According to optB88-vdW//rev-vdW-DF2, the reaction Ru(chd)(CO)3* + O* → Ru(cyclo[CH2CHCHCHCHCH])(CO)3* + OH* on Ru(10-15) (chd: 1,3-cyclohexadiene) (remark: this method puts whole depositions too far uphill) has a reaction energy (each species adsorbed separately) of -0.80 eV.

At the RPBE//rev-vdW-DF2 level, Mo(NH3)F3* decomposition to Mo(NH3)F2* + F* over Mo/N-terminated β-Mo2N(001) (remark: this method puts whole depositions too far uphill) shows a reaction energy (each species adsorbed separately) of -0.17 eV.

According to rev-vdW-DF2, the reaction AlH2(Cp)* → AlH(Cp)* + H* on Al-terminated RuAl(100) (remark: this method puts whole depositions too far uphill) has a reaction energy (each species adsorbed separately) of 0.77 eV.

According to rev-vdW-DF2//r2SCAN+rVV10, the etch step (*Si)SiCl3 → *SiCl + SiCl2(g) (SiCl2 leaving; once the site has reacted with 2 HCl) on Si(111):H with one H per top Si (1.15 nm² cell) (remark: not checked against measurements) has a reaction energy (to the adsorbed products, before desorption) of 1.16 eV.

At the r2SCAN+rVV10 level, the reaction AlMe3 → C3H8Al* + H* (by C-H scission; AlMe3 = trimethylaluminium) on clean molybdenum (110) surface (1.12 nm² cell) (remark: not checked against measurements) shows a reaction energy (from the separated reactants to the adsorbed products, with the surface annealed) of -3.11 eV.

According to ωB97M-V//r2SCAN+rVV10 with a CCSD(T) cluster correction, the reaction O-H* + O-SiMe2(NMe2)* → (O)2SiMe2* + HNMe2 (later ligand exchange; following O-H* + SiMe2(NMe2)2 → O-SiMe2(NMe2)* + HNMe2; the grafted Si is bonded to one O of the surface) on amorphous SiO2 surface with an OH density of 4.1 nm⁻² (1.45 nm² cell) (remark: not checked against measurements; one patch of a glass that a learned potential made) has a reaction energy (to the separated products) of 0.19 eV, a reaction energy (to the adsorbed products, before desorption) of -0.19 eV and a desorption energy of the gaseous product of 0.37 eV.

At the rev-vdW-DF2//r2SCAN+rVV10 level, the reaction N-H* + BCl3 → N-BCl2* + HCl on amorphous Si2N2O with 1.7 NH2, 3.4 OH and 3.4 NH per nm² (1.18 nm² cell) (remark: not checked against measurements; its edge-sharing tetrahedra may be unusually reactive; one patch of a glass that a learned potential made; the adsorbed by-product has given its proton to another atom; the slab has a lower form) shows a reaction energy (from the separated reactants to the adsorbed products) of -1.01 eV and a desorption energy of the gaseous product of 0.61 eV.

At the r2SCAN+rVV10//rev-vdW-DF2 level, the elementary step CHNH* → CNH* + H* at the Al/Rh-terminated (110) surface of RhAl (remark: not checked against measurements) shows a reaction energy (each species adsorbed separately) of 0.07 eV.

At the optB88-vdW//rev-vdW-DF2 level, the reaction Rh(EtCp)(chd)* + O* → Rh(chd)* + cyclo[C(CH2CH3)(O)CHCHCHCH]* on Rh(211) (chd: 1,3-cyclohexadiene) (remark: this method puts whole depositions too far uphill) shows a reaction energy (each species adsorbed separately) of -0.68 eV.

According to optB88-vdW//rev-vdW-DF2, the reaction (Cp)* → CHCHCHCHCH* on Si-terminated NbSi2(10-12) (remark: not checked against measurements) has a reaction energy (each species adsorbed separately) of -0.27 eV.

At the r2SCAN+rVV10//rev-vdW-DF2 level, cyclo[C(CH3)(O)CHCHCHCH](ads) → CH3C(O)CHCHCHCH(ads) on Ir(211) (remark: not checked against measurements) shows a reaction energy (each species adsorbed separately) of -0.14 eV.

At the rev-vdW-DF2 level, W(CO)* → W* + CO* on the W(110) surface (remark: this method puts whole depositions too far uphill) shows a reaction energy (each species adsorbed separately) of 0.05 eV.

According to RPBE//r2SCAN+rVV10, the reaction N-H* + N-SiCl3* → (N)2SiCl2* + HCl (later ligand exchange; following N-H* + SiCl4 → N-SiCl3* + HCl; the grafted Si is bonded to one NH of the surface) on β-Si3N4(0001) terminated with 6.0 NH2 and 6.0 NH groups per nm² (1.50 nm² cell) (remark: not checked against measurements) has a reaction energy (to the separated products) of 1.27 eV, a reaction energy (to the adsorbed products, before desorption) of 0.82 eV and a desorption energy of the gaseous product of 0.46 eV.

According to r2SCAN+rVV10//rev-vdW-DF2, the reaction SiBr3I* → SiBr2I* + Br* on Si-terminated tetragonal MoSi2(112) (remark: not checked against measurements; an adsorbate has partly split) has a reaction energy (each species adsorbed separately) of -1.52 eV.

At the optB88-vdW//r2SCAN+rVV10 level, the reaction [C2H3O2]* + MoCl5 → Cl* + [C2H3O2]MoCl4* at a full inhibitor layer of acetic acid (bound by AcOH → C2H3O2* + ½ H2; 5.6 per nm²) on bare TiN(100) slab (1.78 nm² cell) (remark: not checked against measurements; its electronic state is in doubt) shows a reaction energy (from the separated reactants to the adsorbed products) of -1.27 eV.

At the rev-vdW-DF2 level, the reaction Al(CH3CH(CH2)CH3)2(Cp)* → Al(CH3CH(CH2)CH3)2* + (Cp)* on Al-terminated Al3Ti(110) (remark: this method puts whole depositions too far uphill) shows a reaction energy (each species adsorbed separately) of -0.78 eV.

At the optB88-vdW//rev-vdW-DF2 level, the reaction Ni(Me-amd)2* + H* → Ni(Me-amd)* + HMe-amd* on Ni/Si-terminated NiSi(111) (HMe-amd: N,N'-dimethylacetamidine, Me-amd: N,N'-dimethylacetamidinate) (remark: this method puts whole depositions too far uphill) shows a reaction energy (each species adsorbed separately) of -0.79 eV.

According to r2SCAN+rVV10//rev-vdW-DF2, cyclo[C(CH2CH3)CH2CH2CH2CH]* → cyclo[C(CH2CH3)CH2CH2CHCH]* + H* on the Si-terminated (111) surface of CoSi2 (remark: not checked against measurements) has a reaction energy (each species adsorbed separately) of -0.28 eV.

At the rev-vdW-DF2 level, SiI3CH3(ads) → CH3(ads) + SiI3(ads) on Si-terminated t-WSi2(112) (remark: not checked against measurements) shows a reaction energy (each species adsorbed separately) of -1.32 eV.

According to r2SCAN+rVV10//rev-vdW-DF2, CH3C* → CH2C* + H* on the Si-terminated NiSi2(111) surface (remark: not checked against measurements) has a reaction energy (each species adsorbed separately) of -0.16 eV.

According to r2SCAN+rVV10//rev-vdW-DF2, the reaction CHC* → CH* + C* on Si-terminated TiSi(210) (axes b < c < a) (remark: not checked against measurements; the surface itself rearranges) has a reaction energy (each species adsorbed separately) of 0.63 eV.

According to r2SCAN+rVV10, the ligand transfer O* + NbCl5 → O-NbCl4* + Cl*, which hands Cl to a top Zr atom (originally bonded to 6 O) on clean m-ZrO2(-111) (1.33 nm² cell) (remark: not checked against measurements; the ligand ends on another atom) has a reaction energy (from the separated reactants to the product, at the best site found) of -3.90 eV.

According to rev-vdW-DF2, the elementary step AlHF2* → AlHF* + F* at the Al/Co-terminated (110) surface of CoAl (remark: this method puts whole depositions too far uphill) has a reaction energy (each species adsorbed separately) of 0.66 eV.

According to RPBE//r2SCAN+rVV10, the etch step *ReF3 + *F → ReF4(g) (the Re is an adatom, and takes F from the terrace) on Re(0001) with 3.8 F per nm² on its terrace (1.05 nm² cell) (remark: not checked against measurements; the path was followed in a higher electronic state) has a reaction energy (to the adsorbed products, before desorption) of 0.25 eV.